DFT results

At the HSE06 ΔSCF on r2SCAN geometries level, a Ga atom (neighbours O at 1.84, 1.87, 1.92, 2.07 and 2.09 Å; nearest metal Ga at 3.08 Å; 2.52 Å from the defect) at interstitial H (charge +1; as a hydroxyl; nearest metals Ga at 2.4 Å, Ga at 2.5 Å, Ga at 2.5 Å, Ga at 2.6 Å and Zn at 2.8 Å) in low-density amorphous structure of InGaZnO4 at 5.24 grams per cubic centimetre (remark: not checked against measurements; a learned potential made the glass; without the cell's charged background, about 0.2 eV higher per unit of positive charge) shows a ΔBE(Ga 2p) relative to the Ga mean in the defect-free film of 0.69 eV.

According to B2GP-PLYP-D3(BJ)//ωB97X-D3(BJ), the gas-phase dissociative ionization e⁻ + Mg(NH2)(OiPr) → Mg(NH2)⁺ + OiPr + 2 e⁻ (remark: not checked against measurements) has a minimum energy thermochemically required for the reaction at 0 K of 11.31 eV.

At the PBEsol level, a single adatom of Co on the Mo(110) substrate capped with one pseudomorphic Nb layer (remark: the same calculation in r2SCAN+rVV10 missed its lab check on metal adatoms; functionals disagree on its spin; the added element's arrangement is assumed) shows an adsorption energy relative to the free atom (negative = bound) of -5.176 eV.

According to r2SCAN, Re substituting for Ga (Re_{Ga}) in GaN (ground-state configuration in each charge state) (remark: not checked against measurements) has a P_min (q = +1, E_F at VBM), lowest principal value of the elastic dipole tensor P_ij (P > 0 for expansion) of 1.4 eV, an intermediate principal double-force moment of the defect (elastic dipole, positive = expansive), charge +1, Fermi level at the top of the valence band of 7.1 eV and a highest elastic dipole principal value for the defect with charge +1, Fermi level at the top of the valence band (expansion positive) of 8.4 eV.

At the PBE0-D3(BJ)//ωB97X-D3(BJ) level, the gas-phase EI fragmentation pathway MoHCl2 + e⁻ → MoHCl + Cl⁺ + 2e⁻ (remark: not checked against measurements) shows a minimum energy thermochemically required for the reaction at 0 K of 16.89 eV.

At the r2SCAN level, an In atom (bonded to 5 O; to 6 O without the defect; 2.59 Å from the defect) at an O vacancy holding two H (charge +2; as one H on metal and a hydroxyl; the missing O was bonded to 4 In; nearest metals In at 2.0 Å, In at 2.1 Å, In at 2.4 Å, In at 2.6 Å and In at 3.5 Å) in indium zinc oxide (amorphous, 1 In per 1 Zn) (remark: such values missed their lab check, which had only other elements; a learned potential made the glass; the sign means little, as η is near 1) shows a quadrupole coupling constant C_Q of ¹¹⁵In of 175 MHz and an asymmetry η_Q of the quadrupole coupling tensor of 0.98.

At the r2SCAN+rVV10//rev-vdW-DF2 level, atomic C adsorbed on Al/Sc-terminated Al3Sc(111) precovered with 14.6 N per nm² (1.16 nm² cell) (remark: the same calculation in rev-vdW-DF2 missed its lab check on clean surfaces; the surface itself rearranges; the layer rearranges into a higher form than its reference, and a lower one may exist; an adsorbed atom has sunk below the surface; the layer has a lower arrangement that the search missed; may include a further rebuilding of the surface) shows an adsorption energy relative to that on the clean surface (positive = destabilized) of -0.64 eV.

According to HSE06, Cu on a lattice site (Cu_{Ge}) in Ge (spin-polarized, total moment 1 μB at charge state 0 and 2 μB at charge state -1) (remark: the spin is unsure) has an E(0/1−) - E_VBM of 0.15 eV and an E_CBM - E(0/1−) of 0.64 eV. In experiments on Ge (Fd-3m), the defect level above the valence band is 0.04 eV (for Cu, acceptor, first hole) and the defect level below the conduction band is 0.26 eV (for Cu, acceptor).

At the rev-vdW-DF2 level, the reaction Ru(EtCp)(dmpd)* → Ru(dmpd)* + (EtCp)* on Ru(0001) precovered with 3.8 NH per nm² (1.59 nm² cell, dmpd: 2,4-dimethylpentadienyl) (remark: this method missed its lab check on clean surfaces' barriers; any barrier to entering the layer is left out; the saddle is mainly another motion than the bond's breaking) shows a TS energy vs. gas-phase reactant of 0.23 eV.

At the HSE06 level, orthorhombic Lu3Ni2Ge3 (Cmcm) (structure optimized with r2SCAN, axes chosen so that c > b > a) shows an average Fermi velocity of 5.78 ×10⁵ m/s.

At the ωB97M-V/SMD//B3LYP-D4 level, the aqueous cleavage of the Si-O bond of Si(CH3)3-OSiH3 (a cluster model of a low-k organosilicate) by HF with acetic acid (3 additional explicit water molecules, 1 M preassociated etchant, direct pathway without adduct formation) (remark: this method missed its lab check; the change with temperature is unreliable) shows a Δ‡G at 80 °C (greatest increase from the reactants or any preceding local minimum) of 102.4 kJ mol⁻¹ and a log10 of the reaction rate per bond in 1/s from the Eyring equation at 80 °C with the preassociated etchant complex at 1 M of -2.3.

At the rev-vdW-DF2//r2SCAN+rVV10 level, the reaction N-H* + HfCp(NMe2)3 → N-Hf(C5H5)(NMe2)2* + HNMe2 (HfCp(NMe2)3 = (cyclopentadienyl)tris(dimethylamido)hafnium) at a full inhibitor layer of 1,2,4-triazole (bound by triazole + NH2* → C2H2N3* + NH3; 3.4 per nm²), less one molecule per cell, on amorphous Si3N4, surface groups: 4.3 NH2/nm² + 4.3 NH/nm² (1.16 nm² supercell) (remark: not checked against measurements; a lower path may exist; an unconfirmed saddle; its edge-sharing tetrahedra may be unusually reactive; one patch of a glass that a learned potential made; the slab has a lower form) shows a transition-state energy relative to the separated reactants of 0.47 eV, an activation barrier relative to the adsorbed state of 1.54 eV and a ΔE_TS, inhibited minus uninhibited surface, each at its best site of 0.77 eV.

According to transition-state theory on rev-vdW-DF2//r2SCAN+rVV10, H2 adsorbed on a full inhibitor layer of bis(dimethylamino)dimethylsilane (bound by SiMe2(NMe2)2 + H* → SiC4H12N* + C2H7N; 2.3 per nm²) on hydroxylated ZrO2(-111) in the monoclinic phase, with 4.5 bridging OH/nm² (1.33 nm² surface unit cell, gas-phase pressure of 10 Pa) (remark: r2SCAN+rVV10 missed its lab check on layers' densities and losses) has a log10 of the fractional coverage of physisorbed or chemisorbed intact molecules in equilibrium with the gas at 250 °C, not counting reactions of -9.5.

At the LDA level, the perovskite compound LaScO3 ((001) film, +3% epitaxial strain, P21/m structure, pseudocubic cell with a ≤ b) (remark: the same calculation in r2SCAN+rVV10 missed its lab check; r2SCAN+rVV10 missed a lab check of how strain shifts anatase's soft mode) shows a soft TO mode frequency for E ∥ a of 99 1/cm, a soft-mode frequency (E ∥ b) of 120 1/cm, a soft-mode wavenumber along c of 147 1/cm, a relative weight of the soft mode in the phonon part of the permittivity (E ∥ a) of 0.11, a soft-mode fraction of the ionic dielectric constant along b of 0.54 and a fractional soft-mode contribution to ε_ion along c of 0.17.

According to HSE06, vacancy-assisted diffusion of substitutional Si on Ge sites in argutite (GeO2) (path: the lowest for long-range travel along one line, charge -4) (remark: not checked against measurements) has a diffusion energy barrier of 2.77 eV.

At the r2SCAN+rVV10 level, a free-standing (001) slab of nonpolar orthorhombic (Pbcn) HfO2 with 6 cation layers (H2O adsorbed on both surfaces at 2 per 28 Å² each, indexed to lattice parameters 4.9, 5.7 and 5.2 Å) (remark: not checked against measurements; sensitive to the arrangement of H; the k-mesh can miss a band edge) shows an electron affinity from the bulk CBM, averaged over both surfaces of 1.74 eV.

At the r2SCAN+rVV10//rev-vdW-DF2 level, TiCl3 adsorbed on C49 TiSi2(021) with Si termination (a < c < b setting) (remark: the same calculation in rev-vdW-DF2 missed its lab check; the surface itself rearranges) shows a chemisorption or physisorption energy (negative if bound) of -2.42 eV and a formation energy, ΔE_form, using solid Ti, HCl gas and H2 gas as references of -5.45 eV.

According to PBEsol, polar orthorhombic (Pca21) Hf0.5Zr0.5O2 with Gd on 12.5% of the cation sites and compensating vacancies on 3.12% of the O sites ((001) film at +2% biaxial strain, one quasi-random Hf14Zr14Gd4O62 cell, single domain, axis 1 the long one and 3 along the polarization as counted from fluorite) (remark: not checked against measurements) has a second-order elastic constant C44 of 68 GPa, a second-order elastic constant C55 of 49 GPa and a second-order elastic constant C66 of 82 GPa.

According to HSE06, V_O defect in the interface region of a-SiO2 on a-InGaZnO4, interface model 2 (layer: amorphous InGaZnO4, distance from interface 2: 4.4 Å, bonded atoms: 1 Ga + 1 In + 1 Zn) (remark: one site in one model; this method missed its lab check) has an isotropic Ga-69 hyperfine coupling constant of the atom with the largest spin density, charge state +1 of 1871.4 MHz.

At the a collision-limit estimate on PBE0-D3(BJ) level, the gas-phase reaction Ag(EtCp) → Ag + EtCp (remark: not checked against measurements) shows an upper bound on log10(k∞/s⁻¹) at 200 °C of 1.7, an upper bound on log10(k∞/s⁻¹) at 300 °C of 4.2 and an upper bound on log10(k∞/s⁻¹) at 400 °C of 6.0.

According to r2SCAN with HSE06 band edges, a Ta interstitial (Ta_{i}) in Si (growth conditions chosen to minimise the dopant's formation energy, Ta chemical potential -1.38 eV referenced to the element) (remark: a lower state may be missing; the defect may not keep this charge in a larger cell; an unsure finite-size correction; not checked against measurements) has a charge-state +3 formation energy (E_F at the VB maximum) of 3.91 eV.

According to ωB97X-D3(BJ), gaseous GeMeCl2⁻ (singlet, anion of: dichloro(methyl)germanium) has a Hirshfeld atomic charge of Ge of 0.00 e, a sum of Hirshfeld atomic charges over the CH3 ligand of -0.25 e and a Hirshfeld (stockholder) charge of each Cl atom of -0.38 e.

At the r2SCAN-D4//ωB97X-D3(BJ) level, the gas-phase ion-pair formation e⁻ + S(O)H → SH⁺ + O⁻ + e⁻ (remark: not checked against measurements) shows a minimum energy thermochemically required for the reaction at 0 K of 13.26 eV.

According to RPBE ΔSCF on r2SCAN+rVV10 geometries, a C atom (bonded to 3 H and C; one of 3 alike) of gaseous triethylborane (BEt3) (free gas-phase molecule) has a C 1s ionization potential (IP, relative to vacuum, aligned to one experimental line) of 290.28 eV and a C 1s XPS peak shift in binding energy, referenced to C with 4 bonded H neighbours in CH4 vapour of -0.56 eV.

At the PBE0-D3(BJ)/SMD//B3LYP-D4 level, hydrolytic cleavage of the boron–nitrogen bond of the SiBN model compound B(OH)2-NHSiH3 facilitated by aqueous H3PO4 (3 additional explicit H₂O, etchant at 1 mol L⁻¹, alternative pathway (associative) rather than the lowest found) (remark: this method missed its lab check) shows a Δ‡G at 25 °C (greatest increase from the reactants or any preceding local minimum) of 58.7 kJ mol⁻¹.

According to r2SCAN+rVV10, the ligand transfer F* + Al(CH3)3 → CH3* + AlF(CH3)2, which hands CH3 to a top Hf atom (originally bonded to 6 F) on HfF4 in the amorphous phase (1.39 nm² surface cell) (remark: this method missed its lab check on barriers; a higher saddle may lie on the way; a lower path may exist; one site of one small amorphous model) has an E_a from the adsorbed state of 0.04 eV, a transition-state energy relative to the separated reactants of -1.45 eV, a reverse activation barrier relative to the adsorbed products of 0.18 eV and an overall activation barrier including product desorption (maximum energy increase from any state to a subsequent one) of 1.85 eV.

At the HISS level, a Si dangling bond (backed by two Si and one Ge) with N in place of the Si near the interface of HfO2/SiO2 on Si0.75Ge0.25(001) strained to Si (0.5 Å into the Si0.75Ge0.25 from interface 1, the upper (001) face of Si0.75Ge0.25 against SiO2) (remark: one site in one model; one charge is only metastable; the same calculation in HSE06 missed its lab check) shows a Fermi level position above the Si0.75Ge0.25 VBM where the stable charge state changes between 0 and -1 of 1.26 eV and a Fermi level position above the Si0.75Ge0.25 VBM where the stable charge state changes between -1 and -2 of 1.39 eV.

At the PBEsol on r2SCAN+rVV10 geometries level, perovskite CaHfO3 ((001) film at +1% biaxial strain, space group P21/m, pseudocubic axes a ≤ b) (remark: not checked against measurements) shows a mean Ca Born charge Z* parallel to a of 2.46 e, an avg. Ca Born effective charge (BEC, bb component) of 2.37 e, a mean Ca Born charge Z* parallel to the c axis of 2.45 e, a mean Hf Born charge Z* parallel to a of 5.61 e, an avg. Hf Born effective charge (BEC, bb component) of 5.54 e and a mean Hf Born charge Z* parallel to the c axis of 5.66 e.

At the LAK ΔSCF on r2SCAN geometries level, an O atom (neighbours Zn at 1.97 Å (which has 5 O), Zn at 2.00 Å (4 O), In at 2.13 Å (5 O), In at 2.16 Å (6 O); 2.56 Å from the defect) at interstitial H (charge -1; as H on metal; nearest metals In at 2.0 Å, In at 2.1 Å, Zn at 2.4 Å, Zn at 2.6 Å and Zn at 2.7 Å) in indium zinc oxide (amorphous, 1 In per 3 Zn) (remark: not checked against measurements; a learned potential made the glass; usually not the lowest form at this charge; without the cell's charged background, about 0.2 eV higher per unit of positive charge) shows a ΔBE(O 1s) relative to the O mean in the defect-free film of -0.03 eV.

At the r2SCAN + Landauer transport level, H at the Σ5 (210)[001] symmetric tilt grain boundary in fcc Cu (interstitial dopant, areal concentration 3.5×10¹⁸ m⁻²) (remark: this method missed its lab check on pure metals' clean boundaries) shows a solute-induced increase in specific grain boundary resistance of 0.082 fΩ m², a RA product of 0.224 fΩ m², an average probability of electron reflection of 20.6 % and an area-normalised Landauer conductance, G/A of 0.9188 ×10¹⁵ S/m².

According to r2SCAN, an H atom (neighbours Ga at 1.67 Å (which has 4 O), In at 2.01 Å (5 O); nearest O at 2.71 and 2.74 Å) at an O vacancy holding one H (charge -1; as H on metal; the missing O was bonded to 3 In and 1 Ga; nearest metals In at 2.0 Å, Ga at 2.1 Å, In at 2.5 Å, In at 3.3 Å and In at 3.6 Å) in indium gallium oxide (amorphous, 3 In per 1 Ga) (remark: such values missed their lab check, which had only other elements; a learned potential made the glass; it may ionize in a larger cell; metals trap two of the electrons, and in HSE06 such forms are almost never as stable as charge +1; includes a lasting rearrangement of the glass) has a C_Q(²H) of 0.070 MHz and an asymmetry η_Q of the quadrupole coupling tensor of 0.09.

According to rev-vdW-DF2, IrO(EtCp) adsorbed on Ir(211) (remark: this method missed its lab check) has a formation energy (reference phases: Ir(s), CH4(g), H2O(g), H2(g)) of 5.28 eV.